When GaPdU (10-10) (P-62m) (17.6 Å slab) is calculated with DFT (PBEsol), the net magnetization is 0.8 μ_B/atom. We ran LAK on copper(II) metasilicate (Pmma) (remark: not the ground state) and found that its net magnetization is 0.2 μ_B/atom.